Simulation summary

Task: estimate the RPBE//rev-vdW-DF2 result for Al(N(CH3)3) adsorbed on Ir(111) (remark: the same calculation in rev-vdW-DF2 missed its lab check).
Answer: ΔEf [Al(s), CH4(g), NH3(g), H2(g) reference] 1.02 eV

Q: What does HISS give for a substitutional fluorine impurity (F_O) in amorphous In-Ga-Zn-O of composition In:Ga:Zn = 4:2:3 (O position with an original first shell of Ga at 1.80 Å, Zn at 1.89 Å and In at 2.14 Å, EC − EF = 0, w.r.t. ½F2 and ½O2) (remark: a learned potential made the glass; not checked against measurements; one site in one model; the ion has left its site, so it's more like an interstitial near a neutral vacancy)?
A: The E_f (q = -1) is 0.57 eV.

Task: estimate the optB88-vdW//rev-vdW-DF2 result for HCO adspecies on the Si-terminated (011) surface of IrSi (cell axes b < a < c) (remark: the same calculation in rev-vdW-DF2 missed its lab check).
Answer: reaction energy to form it from the gases CH4, H2O and H2 0.97 eV

Q: What does r²SCAN+rVV10//rev-vdW-DF2 give for TiCp adsorbed on Si-terminated TiSi(210) (axes b < c < a) (remark: the same calculation in rev-vdW-DF2 missed its lab check)?
A: The ΔEf (vs. Ti(s), CH4(g), H2(g)) is 4.66 eV.

Q: What does r²SCAN+rVV10//rev-vdW-DF2 give for COH adsorbed on Si-terminated PtSi(011) (axes b < a < c) (remark: the same calculation in rev-vdW-DF2 missed its lab check; the surface itself rearranges)?
A: The reaction energy to form it from the gases CH4, H2O and H2 is 2.67 eV.

Task: estimate the optB88-vdW//rev-vdW-DF2 result for CH3CH2CH2 adsorbed on Al-terminated γ-TiAl(110) (remark: the same calculation in rev-vdW-DF2 missed its lab check).
Answer: E_form using CH4 gas and H2 gas as references 1.75 eV

Task: estimate the RPBE//rev-vdW-DF2 result for CH2N adsorbed on RhAl(110) exposing both Al and Rh atoms (remark: the same calculation in rev-vdW-DF2 missed its lab check).
Answer: reaction energy to form it from the gases CH4, NH3 and H2 2.00 eV

Q: What does r²SCAN give for a-In-Ga-Zn-O (In:Ga:Zn = 3:2:1) containing an F_i defect (site of a three-coordinate fluoride anion at charge -1, F bound to two Zn atoms at 2.00 and 2.40 Å and one In at 2.26 Å, Fermi energy at the conduction band edge, with respect to ½F2) (remark: a learned potential made the glass; not checked against measurements; one site in one model)?
A: The E_f (q = -1) is -2.90 eV.

Task: estimate the HSE result for V_O near the HfO2/Si(001) interface (5.3 Å into the amorphous HfO2 from interface 1, the upper (001) face of Si against HfO2, at a site bonded to 3 Hf, Fermi level at the VBM of Si, against O2 molecules) (remark: one site in one model; not checked against measurements).
Answer: E_f (q = +1) 4.65 eV and E_f (q = 0) 6.31 eV

Q: What does HSE give for O interstitial near the SiO2/Si3N4 interface (5.5 Å into the amorphous SiO2 from interface 1, bonded to 2 Si at charge 0, bonded to 2 Si at charge -2, Fermi level at the VBM of amorphous Si3N4, against O2 molecules) (remark: one site in one model; the defect moves or rebonds away from this site; not checked against measurements)?
A: The E_f (q = 0) is 1.12 eV.

Q: What does HSE06 (relaxed in HSE06) give for an interstitially incorporated O2 molecule in amorphous indium-gallium oxide (In:Ga molar ratio of 3:1) (site: beside a void, form at q = 0: triplet O2, metal bonds: none on either O, EC − EF = 0 eV, reference: O2(g)) (remark: a learned potential made the glass; not checked against measurements, and a related check on crystals missed; without dispersion; one site in one model)?
A: The E_f (q = -1) is 0.99 eV and the E_f (q = -2) is 0.65 eV.

Task: estimate the HISS result for V_N near the Si2N2O/Si(001) interface (2.6 Å into the amorphous Si2N2O from interface 2, site bonded to 3 Si, EF at the VBM of Si, vs. N2 molecules) (remark: one site in one model; the defect moves or rebonds away from this site; a lower state of another sort isn't counted; not checked against measurements).
Answer: E_f (q = 0) 3.83 eV and E_f (q = -1) 5.66 eV

Q: What does optB88-vdW//rev-vdW-DF2 give for CH2C(O)CHC(C)O adsorbed on Rh(211) (remark: the same calculation in rev-vdW-DF2 missed its lab check)?
A: The reaction energy to form it from the gases CH4, H2O and H2 is 5.04 eV.

Task: estimate the HISS result for a-In-Ga-Zn-O (In:Ga:Zn = 2:1:3) containing an O_i defect (at a site where it rests at charge 0 as a peroxide ion, with O bonded to Zn at 1.95 Å, Zn at 1.97 Å, Zn at 2.43 Å, and O bonded to Zn at 1.95 Å, In at 2.22 Å, Fermi level at the conduction band minimum, against ½O2) (remark: a learned potential made the glass; not checked against measurements, and a related check on crystals missed; a single hole may be bound too weakly; one site in one model; a lower form of another sort isn't counted).
Answer: E_f (q = -1) 0.78 eV

Q: What does HSE06 (relaxed in HSE06) give for a substitutional nitrogen impurity (N_O) in amorphous In-Ga-Zn-O of composition In:Ga:Zn = 3:1:1 (O site with Zn–O = 2.07 Å and In–O = 2.12, 2.16, 2.22 Å before defect formation, EF = E_CBM, chemical potentials from ½N2 and ½O2) (remark: a learned potential made the glass; not checked against measurements, and a related check on crystals missed; one site in one model)?
A: The E_f (q = +1) is 5.65 eV, the E_f (q = 0) is 5.12 eV and the E_f (q = -1) is 3.94 eV.

Task: estimate the rev-vdW-DF2 result for BNB adsorbed on Mo(321) (remark: this method missed its lab check).
Answer: reaction energy to form it from the gases BH3, NH3 and H2 -3.59 eV

Q: What does HSE give for H_i point defect near the interface of a-Al2O3 on a-InGa3Zn2O8 (z = 3.0 Å into a-InGa3Zn2O8 (z = 0 at interface 2), nearest bonded atoms 1 O at q = +1, 1 Ga and 1 In at q = -1, εF = ε_VBM of a-InGa3Zn2O8, μ set by molecular H2) (remark: one site in one model; its depth differs with its charge; not checked against measurements)?
A: The E_f (q = +1) is -3.19 eV.

Q: What does optB88-vdW//rev-vdW-DF2 give for CNCO on the (10-15) surface of ruthenium (remark: the same calculation in rev-vdW-DF2 missed its lab check)?
A: The E_f (vs. CH4(g), NH3(g), H2O(g), H2(g)) is 2.95 eV.

Q: What does optB88-vdW//rev-vdW-DF2 give for MoF2 adsorbed on Si-terminated Mo5Si3(110) (remark: the same calculation in rev-vdW-DF2 missed its lab check)?
A: The ΔEf (vs. Mo(s), HF(g), H2(g)) is -1.27 eV.

Q: What does DD-PBE0 give for a peroxy linkage formed by self-trapped holes (charge state +2) in an amorphous oxide of In and Ga in the atomic ratio 2:1 (within a few Å of an O site at the valence band maximum, originally coordinated to three In atoms at 2.02, 2.07 and 2.14 Å, Fermi level at the CBM, referenced to the defect-free film) (remark: a learned potential made the glass; not checked against measurements, and a related check on crystals missed; one site in one model)?
A: The E_f (q = +2) is 3.50 eV.

Q: What does RPBE//rev-vdW-DF2 give for CCHNHC on the (111) surface of nickel (remark: the same calculation in rev-vdW-DF2 missed its lab check)?
A: The reaction energy to form it from the gases CH4, NH3 and H2 is 5.50 eV.

Task: estimate the HSE result for an interstitially incorporated N2 molecule in amorphous indium-zinc oxide (In:Zn molar ratio of 1:1) (at a site beside a void where it rests at charge 0 as an N2 molecule, with N bonded to Zn at 2.37 Å, and N bonded to Zn at 2.17 Å, Zn at 2.36 Å, Fermi level at the conduction band minimum, against N2 gas) (remark: a learned potential made the glass; not checked against measurements; without dispersion; one site in one model).
Answer: E_f (q = 0) 2.67 eV

Q: What does HSE06 (relaxed in HSE06) give for interstitial O in amorphous InGaZnO4 (cooled at 3 K/ps) (at a site where it rests at charge 0 as a peroxide ion, with O bonded to Zn at 2.08 Å, Ga at 2.20 Å, Zn at 2.21 Å, and O bonded to Ga at 1.93 Å, In at 2.20 Å, Fermi level at the conduction band minimum, against ½O2) (remark: a learned potential made the glass; not checked against measurements, and a related check on crystals missed; one site in one model)?
A: The E_f (q = 0) is 0.74 eV, the E_f (q = -1) is -0.04 eV and the E_f (q = -2) is -0.76 eV.

Q: What does optB88-vdW//rev-vdW-DF2 give for surface-bound OH on silicon-terminated C54-TiSi2(111) (remark: the same calculation in rev-vdW-DF2 missed its lab check)?
A: The E_form using H2O gas and H2 gas as references is -0.87 eV.

Task: estimate the HSE06 (relaxed in HSE06) result for chlorine incorporated in place of oxygen in an amorphous Ga-Zn-O network (Ga-to-Zn ratio of 5 to 1) (O site originally coordinated by three Ga at 1.83, 1.84 and 1.92 Å, Fermi level at the CBM, relative to ½Cl2 and ½O2) (remark: a learned potential made the glass; not checked against measurements; one site in one model; the ion has left its site, so it's more like an interstitial near a neutral vacancy).
Answer: E_f (q = -1) 4.22 eV

Q: What does HISS give for a Si vacancy near the interface of Si3N4 on Si(001) (2.5 Å into the Si from interface 2, at a site bonded to 4 Si, Fermi level at the VBM of Si, against Si) (remark: one site in one model; includes a wider rearrangement of the stack; not checked against measurements)?
A: The E_f (q = 0) is 1.56 eV.

Q: What does DD-PBE0 give for a substitutional chlorine impurity (Cl_O) in amorphous Ga2O3 (O site with original O–Ga bond lengths of 1.86, 1.94, 2.05 and 2.08 Å, EF at the CBM, referenced to ½Cl2 and ½O2) (remark: a learned potential made the glass; not checked against measurements; one site in one model; the ion has left its site, so it's more like an interstitial near a neutral vacancy; includes a lasting rearrangement of the glass)?
A: The E_f (q = -1) is 2.59 eV.

Q: What does RPBE//rev-vdW-DF2 give for acac adsorbed on Cu(111) (acac: acetylacetonate) (remark: the same calculation in rev-vdW-DF2 missed its lab check)?
A: The reaction energy to form it from the gases CH4, H2O and H2 is 7.05 eV.

Q: What does RPBE//rev-vdW-DF2 give for CH3C(CH3)N/NiSi2(111) (Si-terminated) (remark: the same calculation in rev-vdW-DF2 missed its lab check)?
A: The reaction energy to form it from the gases CH4, NH3 and H2 is 3.23 eV.

Q: What does HISS give for F on O's site in amorphous Ga-Zn oxide (Ga:Zn = 2:1) (at an O site originally bonded to Ga at 1.83 Å, Ga at 1.94 Å, Zn at 2.09 Å, Fermi level at the conduction band minimum, against ½F2 and ½O2) (remark: a learned potential made the glass; not checked against measurements; one site in one model)?
A: The E_f (q = +1) is -0.01 eV and the E_f (q = -1) is 0.65 eV.

Q: What does HISS give for a-In-Zn-O (In:Zn = 5:1) containing an O_i defect (site whose q = 0 relaxed structure is a peroxide, In–O distances 2.11 and 2.17 Å to one O and 2.12 and 2.16 Å to its partner, n-type limit with EF at the CBM, ½O2 reservoir) (remark: a learned potential made the glass; not checked against measurements, and a related check on crystals missed; one site in one model; includes a lasting rearrangement of the glass)?
A: The E_f (q = -2) is -1.34 eV.

Task: estimate the HISS result for interstitial H near the interface of amorphous HfO2 on amorphous In2O3 (1.7 Å into the amorphous In2O3 from interface 2, bonded to 1 O at charge +1, bonded to 2 In at charge -1, Fermi level at the VBM of amorphous In2O3, against H2 molecules) (remark: one site in one model; not checked against measurements).
Answer: E_f (q = +1) -4.37 eV and E_f (q = -1) 4.45 eV